Calculated properties

With DFT-r2SCAN, we obtain for Zr2Ti2Ag [Cmme] (2 + 2 superlattice) (remark: doubtful: the cells may differ in a second way, such as a distortion that only some of them made, so their differences needn't come from the stated change) a density of states within about 0.4 eV of the Fermi level of 1.004 states/eV per atom.
With PET-OMAD-S (machine-learned potential), we obtain for monoclinic ordered Ta$_{3}$Al$_{0.5}$Ga$_{0.5}$ [C2/m] (2 + 2 superlattice) a volume of 17.0 Å³/atom.
With DFT-r2SCAN, we obtain for triclinic Ba$_{3}$SrCa$_{4}$Sn$_{2}$Si$_{2}$ [P1] (2 + 2 superlattice) a mean distance from Si to its 9 nearest neighbours of 3.402 Å.
Calculations on hexagonal nickel carbide [P6$_{3}$22] with DFT-r2SCAN yield a volume of 9.6 Å³/atom.